| compound | symmetry | system | functional | remark | result |
|---|---|---|---|---|---|
| amorphous SiBCN with 8 at.% H (Si28B24N54C8H10 model) | - | reaction Si-C + CH3OH → Si-OCH3 + H-C of one molecule with one Si-C bond, at one 1.93 Å bond picked for a low transition state, with the attacked Si bonded to 3 N and 1 C, and the leaving C to 2 B and 2 Si at angles of 95°, 112° and 129° to the bond | r2SCAN on r2SCAN+rVV10 geometries | barely checked against measurements; the glass is a bond-switching model; this glass's gap and easiest reactions may be those of defects; probably about 0.2 eV too low, to judge by coupled cluster on molecules | ΔE‡ (relative to the separated gas molecule and glass) 1.26 eV; barrier height from the molecule's lowest-energy configuration adjacent to the bond 1.19 eV |
| fluorinated α-Al2O3(0001) with 15.3×10¹⁴ F/cm² | - | reaction Al* + 3 F* + 2 CH3COOH(g) → Al vacancy + AlF(CH3COO)2(g) + 2 HF(g) at a top Al atom (originally bonded to 3 O and 3 F), 1.37 nm² cell | r2SCAN+rVV10 | this method missed its lab check on which materials etch | net reaction energy per atom removed 4.41 eV |
| monoclinic ZrO2 | P21/c | Nb on Zr's site next to Y on Zr's site, charge -1, spin 1/2, about C1 symmetry, nucleus: O with 3 Zr at 2.16 to 2.27 Å and 1 Nb at 2.17 Å, 2.17 Å from the atom with the most spin | HSE06 | - | ¹⁷O A-tensor eigenvalue of smallest magnitude 4.13 MHz; principal component of A(¹⁷O) with the second-largest magnitude -4.43 MHz; principal component of A(¹⁷O) with the largest absolute value 5.05 MHz; core-polarisation term of the isotropic ¹⁷O HFCC 1.02 MHz |
| gaseous Al(dmae) | - | name: (2-dimethylaminoethoxo)aluminium | binary-encounter-Bethe (BEB) theory on G0W0 levels//ωB97X-D3(BJ) | not checked against measurements | electron energy E_max at peak ionization cross section 70 eV |
| vitreous GeSe2 | - | one H2O molecule | transition-state theory on r2SCAN+rVV10 | not checked against measurements; a learned potential made the glass; may hold only below about 10^3 Pa; uncertain by an order of magnitude or more; a real film may be far more permeable; in some cells a lower path may be missing, or the top is approximate, as no saddle converged, or one of the path's saddles is unconfirmed, so the barrier may be too low | dilute-gas permeability at 25 °C (log10 of the value in mol/(m s Pa), median of 5 cells) -16.2 |
| ordered Ga0.75Al0.25P | P-43m, no. 215 | vanadium incorporated on the Ga sublattice, an ordered alloy, in the growth that favours it most, with chemical potentials relative to the elements of -1.02 eV for V and -0.22 eV for Ga | r2SCAN with HSE06 band edges | the defect may not keep this charge in a larger cell; not checked against measurements | charge-state +2 formation energy (E_F at the VB maximum) 1.71 eV |
| amorphous In-Ga-O with In:Ga = 1:2 | - | Ga atom (bonded to 4 O at 1.83 to 1.85 Å), defect-free, quenched sample 6 | LAK on r2SCAN geometries | such values missed their lab check; a learned potential made the glass | ⁷¹Ga QCC (C_Q) 16.9 MHz |
| amorphous In-Ga-Zn oxide (In:Ga:Zn = 2:1:1) | - | metal with a share of the trapped electrons at an O vacancy holding one H (charge -1; with two electrons trapped on metals) | r2SCAN | such values missed their lab check; a learned potential made the glass; most sites may ionize in a larger cell; some sites aren't minima in HSE06; some sites include a lasting rearrangement of the glass; most sites are probably less stable than at charge +1 | absolute ⁶⁷Zn C_Q (mean of 5 sites where that metal is Zn) 26.5 MHz; min abs(C_Q) of ⁶⁷Zn over 5 sites where the atom is Zn 17.2 MHz; largest absolute ⁶⁷Zn quadrupole coupling constant C_Q among 5 sites occupied by Zn 42.1 MHz; ⁶⁷Zn C_Q magnitude std. dev. (1σ, 5 Zn sites) 9.5 MHz; arithmetic mean of the unsigned ⁷¹Ga quadrupole couplings C_Q (eQV_zz/h) at 21 such gallium sites 21.1 MHz; smallest magnitude of the ⁷¹Ga quadrupole coupling constant C_Q over 21 sites where the metal is Ga 8.4 MHz |
| amorphous In-Ga-O with In:Ga = 1:5 | - | Ga atom (with a share of the trapped electrons; neighbours O at 1.93, 1.96 and 2.00 Å; nearest metal Ga at 2.62 Å; 1.3 Å from the defect) at an O vacancy (charge 0; the missing O was bonded to 1 In and 2 Ga; nearest metals Ga at 1.3 Å, Ga at 1.4 Å, In at 2.6 Å, Ga at 3.3 Å and In at 3.7 Å) | r2SCAN | such values missed their lab check; a learned potential made the glass | ⁷¹Ga QCC (C_Q) -20.8 MHz; electric field gradient asymmetry parameter 0.45 |
| a 5-atom Sb cluster on bare wurtzite ZnO(10-10) | - | unreacted with the surface | r2SCAN+rVV10 | this method missed its lab check; the flat form isn't level | relative energy of the upright or heaped isomer with respect to the flat-lying isomer -0.04 eV |
| titanium silicon carbide | P6_3/mmc, no. 194 | Cd diffusing by the vacancy mechanism, on Si's site, paired with a vacancy of Si | r2SCAN | this method missed its lab check | extrinsic diffusion activation energy (fixed vacancy concentration) 0.84 eV |
| monoclinic hafnium oxide | - | Cu–Sr complex (Cu_i–Sr_Hf), charge 0, spin 1/2, about C1 symmetry, nucleus: O with 1 Cu at 1.90 Å, 2 Hf at 2.11 to 2.12 Å and 1 Sr at 2.42 Å, 1.9 Å from the atom with the most spin | r2SCAN on HSE06 geometries | in a test radical the isotropic part was over 25% off the all-electron value | isotropic ¹⁷O HFCC -33.3 MHz; uniaxial hyperfine constant b of the oxygen-17 nucleus (A∥ = a + 2b) -18.4 MHz |
| θ_O = 0.5 ML on W(110), threefold hollow sites, (2×1) | - | gain peak (mostly the antisymmetric deformation of CH3 bonded to Si) in the infrared difference spectrum (after less before, reacting groups only, field normal to the surface, 20 cm-1 line width) of the step SiMe3(NMe2) → SiMe3* + NMe2*, 1.1 nm² cell | r2SCAN+rVV10 | such values missed their lab check in r2SCAN+rVV10; the product may have lower forms | harmonic frequency 1448 cm-1 |
| H-decorated V_O near the interface between amorphous Al2O3 and the (-201) face of β-Ga2O3 | - | 6.0 Å into the β-Ga2O3 from interface 1 | HSE06 | one site in one model; not checked against measurements | binding energy (positive if bound) relative to interstitial H 4.3 Å into the β-Ga2O3 (Fermi level at the CBM of β-Ga2O3) 1.03 eV |
| amorphous SiO2 with 4.1 F per nm² | - | etch step (*O)SiF3 + Cl(g) → *O• + SiClF3(g) (Cl• breaking the last Si-O back bond, from the Si side; once the site has reacted with 2 HF), at a site where one Si atom starts bonded to F at 1.56, F at 1.57, F at 1.57, O at 1.60 Å, 1.45 nm² cell | RPBE//r2SCAN+rVV10 | not checked against measurements; one patch of a glass that a learned potential made; one site of one small amorphous model; the surface is metastable, as it has a lower form | reaction energy of the product desorption step -0.35 eV |
| Ge(111), with one H on each top Ge atom | - | etch step (*Ge)SiH(OH)2 + HF(g) → *GeH + SiHF(OH)2(g) (HF breaking the last Si-Ge back bond), 1.25 nm² cell | RPBE//r2SCAN+rVV10 | not checked against measurements | pre-reaction adsorption energy (negative = favorable) -0.21 eV; ΣE(isolated products) − ΣE(isolated reactants) -1.39 eV; E(adsorbed products) − E(separated reactants) -1.27 eV; energy required to desorb the volatile reaction product -0.12 eV |
| Ti-atom interstitial in amorphous SiCN:H film material with hydrogen concentration of 39 at.% | - | mean over cells' lowest sites | PBEsol on r2SCAN geometries | not checked against measurements; the glass is a bond-switching model; inside a band | transition level ε(3+/2+) measured from the VBM -0.50 eV |
| SiH3N(CH3)2 adsorbed on Si-terminated IrSi(011) (axes b < a < c) precovered with 3.8 N(CH3)2 per nm² | - | 1.57 nm² cell | optB88-vdW//rev-vdW-DF2 | the same calculation in rev-vdW-DF2 missed its lab check on clean surfaces; the layer rearranges into a higher form than its reference, and a lower one may exist; it may split as it lands; a pose with a barely broken bond is lower; an adsorbed state may be short-lived | change in adsorption energy relative to the clean surface (positive = weaker binding) 0.87 eV |
| monoclinic gallium oxide | - | vacancy–Ca complex (VO–CaGa), charge +3, spin 1, on the Ga site with 4 O at a mean 1.84 Å and the O site with 3 Ga at a mean 1.91 Å, about C1 symmetry, nucleus: Ga with 4 O at 1.83 to 1.85 Å, 3.32 Å from the atom with the most spin | PBEsol on HSE06 geometries | the isotropic part lacks core polarization | isotropic hyperfine parameter a(⁶⁹Ga) -22.1 MHz; anisotropic part (A∥ − a_iso)/2 of the ⁶⁹Ga hyperfine interaction 0.60 MHz |
| 4H-silicon carbide | - | vanadium incorporated on the Si sublattice complexed with Cl incorporated on the C sublattice, 4H polytype, charge +2, spin 1, on the quasi-cubic site of C and the quasi-cubic site of Si, about C3v symmetry, nucleus: Si with 4 C at 1.84 to 1.91 Å, 3.17 Å from the atom with the most spin, mean of 6 alike | DD-PBE0 on HSE06 geometries | - | Voronoi spin population of the atom 0.006 electrons |
| interstitial H near the interface of SiO2 on Si0.5Ge0.5(001) strained to Si | - | 0.6 Å into the amorphous SiO2 from interface 1, bonded to 2 Si at charge +1, bonded to 1 Si at charge -1 | HISS | one site in one model; its rebonding leaves an atom further out short of a bond; the same calculation in HSE06 missed its lab check | effective correlation energy U_eff at charge state 0 -0.07 eV |
| H-terminated Si(100)-(2×1) with one H per dimer atom | - | reaction Si-H* + BCl3 → Si-Cl* + BHCl2 (ligand's swap with surface hydrogen), 1.18 nm² cell | r2SCAN+rVV10 | so low a frequency is only rough | lower limit for the imaginary reaction-coordinate frequency of the activated complex 151 cm-1 |
| CH2CF2/Rh(100) | - | - | rev-vdW-DF2 | - | vibrational zero-point energy change accompanying adsorption -0.01 eV; adsorbate net charge from Bader charge analysis -0.27 e; work function change upon adsorption at one adsorbate per 1.16 nm² 0.04 eV; harmonic ν_max of the adsorbate 3031 cm-1 |
| amorphous In-Ga-Zn-O (In:Ga:Zn = 2:1:3) | - | O atom (bonded to 2 In and 2 Zn; 2.72 Å from the defect) at interstitial H (charge -1; as H on metal; nearest metals Zn at 1.5 Å, Zn at 1.8 Å, Zn at 1.9 Å, Zn at 2.9 Å and Zn at 3.4 Å) | r2SCAN | not checked against measurements; a learned potential made the glass; usually not the lowest form at this charge; includes a lasting rearrangement of the glass; without the cell's charged background, about 0.2 eV higher per unit of positive charge; with the core hole its sign may differ | O 1s binding energy shift without final-state effects, relative to the O average in the defect-free film -0.25 eV; change in the atom's initial-state O 1s binding energy on introducing the defect 0.04 eV |
| vitreous ZrSiO4 | - | one Ar atom, at one cell's bottleneck, in a ring of 1 Zr, 6 Si and 7 O atoms, centred 1.68 Å from the nearest atom of the undisturbed glass, closest contact Ar to O 2.60 Å | rev-vdW-DF2 on r2SCAN+rVV10 geometries | not checked against measurements; a learned potential made the glass | gas permeation barrier, taken as the maximum insertion energy along the easiest path through the glass with respect to the free gas 2.17 eV; migration energy E_m (deepest site to the peak of the lowest-barrier path across the glass) 2.21 eV |
| single Zn atom adsorbed on Au(100) | - | - | RPBE | the same calculation in r2SCAN+rVV10 missed its lab check on metal adatoms | adsorption energy referenced to the isolated gas-phase atom (negative if bound) -1.105 eV |
| otherwise clean AlN(10-10) | - | reaction OH* + H* → O* + H2(g) (elimination from an adsorbed fragment; the group's H leaves with the other site's H, and its O atom bonds to that site) at two bonded surface atoms (Al-OH and N-H), 1.23 nm² cell | RPBE//r2SCAN+rVV10 | not checked against measurements; its electronic state is in doubt | E_a 4.66 eV; reverse activation barrier, highest minimum-to-saddle-point rise 0.56 eV |
| gas-phase reaction W(CO)5(NH3) → W(CO)4(NH3) + CO | - | - | a collision-limit estimate on ωB97M(2)//PBE0-D3(BJ) | not checked against measurements | upper bound on log10(k∞/s⁻¹) at 200 °C -1.1; upper bound on log10(k∞/s⁻¹) at 300 °C 2.3; upper bound on log10(k∞/s⁻¹) at 400 °C 4.7 |
| polar orthorhombic (Pca21) HfO2 with Y on 6.25% of the cation sites and compensating vacancies on 1.56% of the O sites | - | (111) film at -3% biaxial strain, one quasi-random Hf30Y2O63 cell, uniform polarization reversal through the tetragonal structure | r2SCAN+rVV10 | this method missed its lab check; real films switch at far lower fields | intrinsic E_c from the steepest slope of the path (forward) 6.0 MV/cm; backward intrinsic coercive field (maximum-slope estimate from the switching path) 7.8 MV/cm |
| dangling bond of O3≡Si• type near the Si(110)/SiO2 interface | - | 4.3 Å into the amorphous SiO2 from interface 2, total charge 0, reaction: Si• + NH3 → Si-NH2 + H | r2SCAN | one path at one site in one model; the bonds that change differ from those named; not checked against measurements | energy at the top of the minimum-energy path relative to the unreacted neutral dangling bond and isolated NH3 0.10 eV; energy of the final state with respect to the neutral dangling bond plus free NH3 -0.16 eV |
| Si–O bond cleavage in Si(OSiH3)(OH)2-OSiH3 (a cluster model of SiO2) by F⁻ in aqueous solution | - | 4 further explicit waters, etchant at 1 mol/L, associative path | PBE0-D3(BJ)/SMD//B3LYP-D4 | this method missed its lab check; the change with temperature is unreliable | lg(k/s⁻¹) per bond from Eyring theory at 80 °C and c(etchant) = 1 mol/L 2.1 |
| amorphous Ga-Zn-O with Ga:Zn = 2:1 | - | H atom (of a hydroxyl; nearest O at 0.976 and 2.01 Å; its O has Ga at 2.00 Å (which has 5 O), Ga at 2.14 Å (5 O), Zn at 2.15 Å (4 O)) at interstitial H (charge -1; as a hydroxyl; nearest metals Ga at 2.5 Å, Zn at 2.6 Å, Ga at 2.7 Å, Zn at 2.7 Å and Zn at 2.9 Å) | r2SCAN | such values missed their lab check, which had only other elements; a learned potential made the glass; metals trap two of the electrons; includes a lasting rearrangement of the glass | nuclear quadrupole coupling constant C_Q of ²H 0.259 MHz; electric field gradient asymmetry parameter 0.02 |